Crystal	Symmetry	Case	Theory	Remark	Result
Au3Zn	Pm-3m	-	DFT-LDA	-	density of states within about 0.2 eV of the Fermi level 0.328 states/eV per atom
CaMg4Ge3	P4/mmm	-	vdW-DF-C09	-	volume 22 Å³ per atom
InGa3PSb3	Amm2	-	PET-MAD-S 1.6 (machine-learned potential)	-	elastic Debye temperature 241.8 K
Ta3W2	R-3m	-	DFT (PBEsol)	without LO-TO splitting	top optical phonon 188 cm⁻¹
Sc2YAlN4	P4mm	-	DFT (PBEsol)	-	volume 12 Å³ per atom
AsSe3S2F	P1	-	HSE06+D3(BJ)	-	hole mass (harmonic mean over directions) 0.608 m_e; shear modulus (Hill average) 8.65 GPa; Young's modulus (Hill average) 21.93 GPa; highest zone-centre vibration of the computed cell 569.5 cm⁻¹; Poisson's ratio (Hill average) 0.267
CdHg4Se3Te2	Imm2	(001) biaxial strain, ε = +1.6%	Stillinger-Weber (force field)	-	lowest optical phonon at the zone centre (negative if imaginary) 34.04 cm⁻¹
PbGe2S6	Fdd2	-	hybrid DFT (HSE06)	doubtful: the result may owe much to the strain of another method's geometry	theoretical band gap 1.3 eV
TiAuZn2	Fm-3m	-	DFT (PBEsol)	-	density of states within about 0.2 eV of the Fermi level 0.771 states/eV per atom; mean Fermi velocity 2.654 10⁵ m/s; shear modulus (Hill average) 44.56 GPa; Young's modulus (Hill average) 120.9 GPa; elastic constant C11 165.8 GPa; elastic constant C12 127.5 GPa
Pb3Si3Ge2	Pmm2	-	optB88-vdW	-	volume 29 Å³ per atom
4H-Ag	P63/mmc	+2.4% uniaxial strain along [11-20], other dimensions held	EAM (force field)	-	energy relative to the unstrained cell 4.375 meV/atom; uniaxial stress, positive in tension 3.262 GPa
KHO	Cmc21	-	GW (G₀W₀@HSE06)	-	theoretical smallest direct gap 7.226 eV
Pb4SSe2Te	C2/m	-	optB88-vdW	-	lowest optical phonon at the zone centre (negative if imaginary) -27.80 cm⁻¹
La3FeBi	R3m	+2% biaxial strain in the (0001) plane, other dimensions held	MACE-MPA-0 (machine-learned potential)	without LO-TO splitting	top optical phonon 106 cm⁻¹
CsRbOsO2F4	Cm	(001) biaxial strain, ε = -3%	B1WC	-	theoretical band gap 2.9 eV
Au2Cu2SnSb	I4mm	(001) biaxial strain, ε = -1%	MACE-MPA-0 (machine-learned potential)	-	lowest optical phonon at the zone centre (negative if imaginary) 35.93 cm⁻¹
In2O2ClBr	Pmm2	-	HSE06+D3(BJ)	-	volume 20 Å³ per atom
CdMg6S7	R3m	-	SevenNet-0 (machine-learned potential)	-	lowest optical phonon at the zone centre (negative if imaginary) 33.89 cm⁻¹
La2AuAl7	P4mm	-	DFT-LDA	doubtful: the average over energy may be far from the value at the Fermi level itself, and can even change the other way	density of states within about 0.2 eV of the Fermi level 0.394 states/eV per atom
Ta3Nb4	I4/mmm	-0.75% biaxial strain in the (110) plane	PET-OMat-S (machine-learned potential)	-	volume 18 Å³ per atom
Ta3Ge5As	C2	-	DFT (r2SCAN)	-	energy of formation -0.2 eV per atom
Al3NPAs	Imm2	under 7.5 GPa pressure	DFT (r2SCAN)	-	longest distance from As to its first shell of neighbours 2.345 Å; change in volume -6.098 %
Mg2GaPN4	Pmn21	(001) biaxial strain, ε = +1.6%	r2SCAN+D3(BJ)	-	energy relative to the unstrained cell 6.227 meV/atom; mean in-plane stress, positive in tension 5.583 GPa
half-Heusler TiPtGe	F-43m	-	evGW0@r2SCAN	-	theoretical band gap 1.4 eV